At the r2SCAN meta-GGA level, an extra Ar atom in amorphous Ru50Ta50 (mean over cells, without zero-point energy) (remark: not checked against measurements; a site's energy may be too low, if the glass itself settled; a most stable site has a host atom moved to another place, and a lower one may have been missed; a learned potential made the glass) shows a solution energy at the most stable site per atom, from Ar gas of 6.31 eV. According to r2SCAN meta-GGA, an additional Ar atom in a-TaN (in one cell, at the most stable site, with nearby atoms N 2.54, Ta 2.62, N 2.71, Ta 2.77, N 2.79, N 2.80, Ta 2.85, N 2.91, Ta 3.34 Å away, without zero-point energy) (remark: not checked against measurements; a most stable site has a host atom moved to another place, and a lower one may have been missed; a learned potential made the glass) has a solution energy at the most stable site per atom, from Ar gas of 3.28 eV.